* YPt2GaGe (yttrium platinum gallium germanide) (space group #129), (100)-oriented surface, slab thickness = 6.2 Å: DFT (PBEsol) surface energy per unit area 1.39 J m-2
* ScGa2AlO6 (scandium gallium aluminum oxide) (space group #15), (001)-oriented surface, slab thickness = 7.7 Å: MACE-MPA-0 (machine-learned potential) surface energy per unit area 1.27 J m-2
* KNa4I5 (potassium sodium iodide) (space group #71), (100)-oriented surface, slab thickness = 9.2 Å: HSE06 hybrid DFT surface energy per unit area 0.19 J m-2
* Ga3Al2P2Sb3 (11-20) (space group #160), slab thickness = 8.3 Å: PET-OMat-S (machine-learned potential) surface energy per unit area 0.45 J m-2